Computed values

formula	system	theory	remark	result
aqueous [Zn(C10H12N2O8)]²⁻	octahedral, singlet, ligand bound by 2 amine N and 4 carboxyl O; ligand, in any protonation state: ethylenediaminetetraacetate	B3LYP-D4/C-PCM with 12 explicit outer waters	-	mean length of the Zn–O bonds to the ligand's carboxyl donors 2.098 Å; Zn–N(ligand amine) distance (mean) 2.221 Å; number of H-bonds donated to outer-shell waters 0.00; number of hydrogen bonds accepted from outer-sphere water molecules 10
the reaction CoH(PF3)2* → Co(PF3)2* + H* on Co/Si-terminated CoSi(100)	-	rev-vdW-DF2	this method missed its lab check	forward activation barrier from the adsorbed reactant 0.44 eV
β-trisilicon tetranitride	La incorporated on the Si sublattice	HSE06	this charge state isn't settled	d_min(La–N), q = -2 2.32 Å; off-center distance of the La dopant, charge state -2 2.22 Å
atomic F adsorbed on fluorinated monoclinic ZrO2(-111), with 18.0 F per nm²	coverage 0.75 per nm²	HSE06-D3//r2SCAN+rVV10	not checked against measurements; the surface is metastable, as it has a lower form; a bond of the surface opens	E_ads (negative for stable adsorption) -1.55 eV; adsorption energy per half F2 molecule consumed, free F2 as reference -0.77 eV